DFT results

| crystal | symmetry | system | method | remark | γ_surf [J/m²] |
|---|---|---|---|---|---|
| AcCuTeO₆ | P312 | (112̄0)-oriented surface, 5.2 Å slab | MACE-MPA-0 (machine-learned potential) | - | 0.75 |
| Zr₂PtGe₂ | C2/m | (001)-oriented surface, 17.4 Å slab | SOGGA | doubtful: it includes the strain energy of another functional's geometry | 2.01 |
| Ga₃Al₂N₂P₃ | I4̄m2 | (100)-oriented surface, 3.6 Å slab | MACE-MPA-0 (machine-learned potential) | doubtful: the cells may differ in a second way, such as a distortion that only some of them made, so their differences needn't come from the stated change | 0.64 |
| MnCu₂Zn₆ | C2/m | (010)-oriented surface, 3.8 Å slab | PET-OMat-S (machine-learned potential) | not the ground state | 1.09 |
| Zr₄Ag | I4/m | (101)-oriented surface, 7.1 Å slab | DFT (PBEsol) | - | 1.93 |
| HfMoSb₄ | Cm | (010)-oriented surface, 9.0 Å slab | vdW-DF3-opt1 | doubtful: it includes the strain energy of another functional's geometry | 1.37 |
| HfCoSi | Pnma | (001) surface, 3.5 Å film | r2SCAN meta-GGA | - | 2.58 |
| MgZn₂WN₄ | I4̄2m | (100)-oriented surface, 4.7 Å slab | PET-OMat-S (machine-learned potential) | - | 1.94 |
| Au₂GaSn₂ | Cmc2₁ | (010)-oriented surface, 6.5 Å slab | HSE06 hybrid DFT | doubtful: it includes the strain energy of another functional's geometry | 0.55 |
| Au₈Al | C2/m | (100)-oriented surface, 17.6 Å slab | r2SCAN meta-GGA | - | 1.07 |
| TiNbNi | Ima2 | (010) surface, 9.1 Å film | optB88-vdW | doubtful: it includes the strain energy of another functional's geometry | 2.52 |
| ordered ZnSe₀.₂Te₀.₈ | I4̄m2 | (100)-oriented surface, 4.2 Å slab | PET-MAD-S 1.6 (machine-learned potential) | - | 0.30 |